compound & symmetry & case & functional & result \\
\hline
tetragonal ZnPt & P4/mmm, #123 & in the unit cell of NiZn & DFT (PBEsol) & basal-plane resistivity scaling figure of merit (ρ0λ) 11.62 10⁻¹⁶ Ω m²; ρλ along the c-axis 6.557 10⁻¹⁶ Ω m² \\
rhombohedral distrontium nitride & R-3m, #166 & - & WC & basal-plane resistivity scaling figure of merit (ρ0λ) 26.06 10⁻¹⁶ Ω m²; ρλ along the c-axis 266.3 10⁻¹⁶ Ω m² \\
SnAs & I4mm & on the lattice of SnP & r2SCAN meta-GGA & basal-plane resistivity scaling figure of merit (ρ0λ) 8.930 10⁻¹⁶ Ω m²; ρλ along the c-axis 57.89 10⁻¹⁶ Ω m² \\
tetragonal AlRhWNb & P4mm, #99 & - & r2SCAN meta-GGA & basal-plane resistivity scaling figure of merit (ρ0λ) 9.338 10⁻¹⁶ Ω m²; ρλ along the c-axis 18.25 10⁻¹⁶ Ω m² \\
kotulskite (palladium monotelluride) & P63/mmc, #194 & biaxial ε∥ = +0.75%, (0001) plane & r2SCAN meta-GGA & basal-plane resistivity scaling figure of merit (ρ0λ) 12.93 10⁻¹⁶ Ω m²; ρλ along the c-axis 7.333 10⁻¹⁶ Ω m²; E_strained − E_unstrained 1.244 meV/atom; mean in-plane stress σ∥ (positive = tensile) 1.194 GPa \\
rhombohedral ZrHfC & R3m, #160 & in the unit cell of HfTiC & DFT (PBEsol) & basal-plane resistivity scaling figure of merit (ρ0λ) 13.34 10⁻¹⁶ Ω m²; ρλ along the c-axis 18.77 10⁻¹⁶ Ω m² \\
hexagonal close-packed metallic silver & - & - & r2SCAN meta-GGA & basal-plane resistivity scaling figure of merit (ρ0λ) 8.271 10⁻¹⁶ Ω m²; ρλ along the c-axis 8.880 10⁻¹⁶ Ω m² \\
WMo2 & I4/mmm & on the lattice of TiMo2 & r2SCAN meta-GGA & basal-plane resistivity scaling figure of merit (ρ0λ) 7.322 10⁻¹⁶ Ω m²; ρλ along the c-axis 6.843 10⁻¹⁶ Ω m² \\
hexagonal AlSrSi & P-6m2, #187 & - & DFT (PBEsol) & basal-plane resistivity scaling figure of merit (ρ0λ) 16.29 10⁻¹⁶ Ω m²; ρλ along the c-axis 24.84 10⁻¹⁶ Ω m² \\
hexagonal close-packed lutecium & - & ε_[0001] = -2%, uniaxial & r2SCAN meta-GGA & basal-plane resistivity scaling figure of merit (ρ0λ) 15.03 10⁻¹⁶ Ω m²; ρλ along the c-axis 5.920 10⁻¹⁶ Ω m²; E_strained − E_unstrained 3.548 meV/atom; uniaxial stress σ (positive in tension) -1.882 GPa \\
tetragonal Ga3Nb & I4/mmm, #139 & in the unit cell of NbAl3 & DFT (PBEsol) & basal-plane resistivity scaling figure of merit (ρ0λ) 56.68 10⁻¹⁶ Ω m² \\
omega-phase titanium & - & - & optB88-vdW & basal-plane resistivity scaling figure of merit (ρ0λ) 13.21 10⁻¹⁶ Ω m²; ρλ along the c-axis 14.62 10⁻¹⁶ Ω m² \\
hexagonal AgLi & P-6m2, #187 & in the unit cell of LiPt & DFT (PBE) & basal-plane resistivity scaling figure of merit (ρ0λ) 7.915 10⁻¹⁶ Ω m²; ρλ along the c-axis 9.943 10⁻¹⁶ Ω m² \\
copper & - & biaxial ε∥ = -1.6%, (001) plane & r2SCAN meta-GGA & basal-plane resistivity scaling figure of merit (ρ0λ) 6.558 10⁻¹⁶ Ω m²; ρλ along the c-axis 6.437 10⁻¹⁶ Ω m²; E_strained − E_unstrained 2.727 meV/atom; mean in-plane stress σ∥ (positive = tensile) -2.598 GPa \\
Pt2Si & I4/mmm & - & DFT (PBEsol) & basal-plane resistivity scaling figure of merit (ρ0λ) 17.41 10⁻¹⁶ Ω m²; ρλ along the c-axis 6.255 10⁻¹⁶ Ω m² \\
L12 Co3Ta & - & ε_[001] = +2%, uniaxial & r2SCAN meta-GGA & basal-plane resistivity scaling figure of merit (ρ0λ) 10.98 10⁻¹⁶ Ω m²; ρλ along the c-axis 10.65 10⁻¹⁶ Ω m²; E_strained − E_unstrained 4.438 meV/atom; uniaxial stress σ (positive in tension) 6.082 GPa \\
trigonal Nb2TaC3 & P-3m1, #164 & - & DFT (PBEsol) & basal-plane resistivity scaling figure of merit (ρ0λ) 7.782 10⁻¹⁶ Ω m²; ρλ along the c-axis 7.917 10⁻¹⁶ Ω m²; Poisson's ratio (Voigt–Reuss–Hill average) 0.223; polycrystalline longitudinal sound velocity 7.857 km s⁻¹; isotropic aggregate VS 4.693 km s⁻¹; elastic-constant Debye temperature TD 695.5 K \\
hexagonal Au2Ba & P6/mmm, #191 & - & PW91 & basal-plane resistivity scaling figure of merit (ρ0λ) 20.01 10⁻¹⁶ Ω m²; ρλ along the c-axis 37.15 10⁻¹⁶ Ω m² \\
rhombohedral ordered GaP0.5Sb0.5 & R-3m, #166 & - & r2SCAN meta-GGA & basal-plane resistivity scaling figure of merit (ρ0λ) 9.007 10⁻¹⁶ Ω m²; ρλ along the c-axis 10.39 10⁻¹⁶ Ω m² \\
rhombohedral dibarium nitride & R-3m, #166 & - & DFT (PBEsol) & basal-plane resistivity scaling figure of merit (ρ0λ) 21.85 10⁻¹⁶ Ω m²; ρλ along the c-axis 80.39 10⁻¹⁶ Ω m² \\
white tin (elemental tin) & - & under biaxial strain of +2.4% in the (001) plane, other dimensions fixed & PBE+D3(BJ) & basal-plane resistivity scaling figure of merit (ρ0λ) 8.067 10⁻¹⁶ Ω m²; ρλ along the c-axis 9.469 10⁻¹⁶ Ω m²; mean in-plane stress σ∥ (positive = tensile) 2.517 GPa \\
AlB2-type yttrium diboride & P6/mmm, #191 & - & r2SCAN meta-GGA & basal-plane resistivity scaling figure of merit (ρ0λ) 11.19 10⁻¹⁶ Ω m²; ρλ along the c-axis 15.05 10⁻¹⁶ Ω m² \\
B2 AgSc & - & ε_[001] = +2%, uniaxial & DFT (PBEsol) & basal-plane resistivity scaling figure of merit (ρ0λ) 10.39 10⁻¹⁶ Ω m²; ρλ along the c-axis 9.641 10⁻¹⁶ Ω m²; E_strained − E_unstrained 0.491 meV/atom; uniaxial stress σ (positive in tension) 0.669 GPa \\
tetragonal WTiN & I41md, #109 & - & r2SCAN meta-GGA & basal-plane resistivity scaling figure of merit (ρ0λ) 13.66 10⁻¹⁶ Ω m²; ρλ along the c-axis 15.75 10⁻¹⁶ Ω m²; Poisson's ratio (Voigt–Reuss–Hill average) 0.290; polycrystalline longitudinal sound velocity 6.325 km s⁻¹; isotropic aggregate VS 3.437 km s⁻¹; elastic-constant Debye temperature TD 500.2 K \\